Calculated properties

Crystal, Space group, System, Functional, Remark, Result
Al7P4Sb3, No. 146, -, PET-OMat-S (machine-learned potential), -, isotropic shear modulus μ (Hill approximation) 37.86 GPa; modulus of elasticity (Hill average) 95.11 GPa; single-crystal elastic constant C11 122.2 GPa; single-crystal elastic constant C12 39.83 GPa; single-crystal elastic constant C13 32.17 GPa; single-crystal elastic constant C33 132.1 GPa
Zr2Ti4FeAs2, Amm2, -, SevenNet-0 (machine-learned potential), -, isotropic shear modulus μ (Hill approximation) 35.08 GPa; modulus of elasticity (Hill average) 96.00 GPa; Poisson's ratio (Voigt–Reuss–Hill average) 0.368; polycrystalline longitudinal elastic wave velocity v_l 5.198 km s⁻¹; polycrystalline shear wave velocity 2.373 km s⁻¹; elastic Debye temperature θ_D 308.7 K
Rh2SrSiGe, No. 129, -, HSE06, -, isotropic shear modulus μ (Hill approximation) 43.78 GPa; modulus of elasticity (Hill average) 117.7 GPa; relative energy E_rel (reference: Cm structure) 97.51 meV/atom; Poisson's ratio (Voigt–Reuss–Hill average) 0.344; polycrystalline longitudinal elastic wave velocity v_l 5.020 km s⁻¹; polycrystalline shear wave velocity 2.445 km s⁻¹
Ir2Te, P63/mmc, -, SevenNet-l3i5 (machine-learned potential), -, isotropic shear modulus μ (Hill approximation) 40.43 GPa; modulus of elasticity (Hill average) 113.9 GPa; single-crystal elastic constant C11 247.6 GPa; single-crystal elastic constant C12 182.6 GPa; single-crystal elastic constant C13 184.7 GPa; single-crystal elastic constant C33 286.0 GPa
Cs3Nb2S11, C2/c, -, PBEsol, -, isotropic shear modulus μ (Hill approximation) 5.37 GPa; modulus of elasticity (Hill average) 13.79 GPa; Poisson's ratio (Voigt–Reuss–Hill average) 0.285; polycrystalline longitudinal elastic wave velocity v_l 2.330 km s⁻¹; polycrystalline shear wave velocity 1.278 km s⁻¹
InAl5As4P2, P3m1, -, r2SCAN, -, isotropic shear modulus μ (Hill approximation) 42.81 GPa; modulus of elasticity (Hill average) 108.3 GPa; single-crystal elastic constant C11 139.5 GPa; single-crystal elastic constant C12 52.44 GPa; single-crystal elastic constant C13 36.57 GPa
rubidium lead chloride (Rb2PbCl4), No. 12, -, PET-OMat-S (machine-learned potential), doubtful: it relaxed to a cell whose proportions differ from the given one's by over 8%, isotropic shear modulus μ (Hill approximation) 6.80 GPa; modulus of elasticity (Hill average) 17.42 GPa; Poisson's ratio (Voigt–Reuss–Hill average) 0.281; polycrystalline longitudinal elastic wave velocity v_l 2.528 km s⁻¹; polycrystalline shear wave velocity 1.395 km s⁻¹; elastic Debye temperature θ_D 141.1 K
calcium platinum oxide (Ca2PtO4), No. 65, -, WC, -, isotropic shear modulus μ (Hill approximation) 54.41 GPa; modulus of elasticity (Hill average) 140.0 GPa; Poisson's ratio (Voigt–Reuss–Hill average) 0.287; polycrystalline longitudinal elastic wave velocity v_l 5.684 km s⁻¹; polycrystalline shear wave velocity 3.107 km s⁻¹
Y2ScInN4, Fmmm, -, PET-OMat-S (machine-learned potential), -, isotropic shear modulus μ (Hill approximation) 103.0 GPa; modulus of elasticity (Hill average) 255.2 GPa; highest Γ-point phonon frequency of the simulation cell 548.9 1/cm; E − E(Pmmm ordering) -15.82 meV/atom; Poisson's ratio (Voigt–Reuss–Hill average) 0.239; polycrystalline longitudinal elastic wave velocity v_l 7.054 km s⁻¹
Y3InN, Pm-3m, -, SevenNet-l3i5 (machine-learned potential), -, isotropic shear modulus μ (Hill approximation) 41.57 GPa; modulus of elasticity (Hill average) 106.4 GPa; single-crystal elastic constant C11 141.3 GPa; single-crystal elastic constant C12 49.89 GPa; single-crystal elastic constant C44 39.02 GPa; Poisson's ratio (Voigt–Reuss–Hill average) 0.279
SrTa2O6, P4/mmm, -, r2SCAN, -, isotropic shear modulus μ (Hill approximation) 100.9 GPa; modulus of elasticity (Hill average) 262.2 GPa; single-crystal elastic constant C11 458.1 GPa; single-crystal elastic constant C12 67.92 GPa; single-crystal elastic constant C13 118.3 GPa
strontium cobalt antimonide (SrCoSb), No. 194, with the lattice vectors of SrPdSb, SevenNet-0 (machine-learned potential), -, isotropic shear modulus μ (Hill approximation) 18.22 GPa; modulus of elasticity (Hill average) 46.29 GPa; single-crystal elastic constant C11 67.85 GPa; single-crystal elastic constant C12 24.63 GPa; single-crystal elastic constant C13 22.75 GPa; single-crystal elastic constant C33 38.66 GPa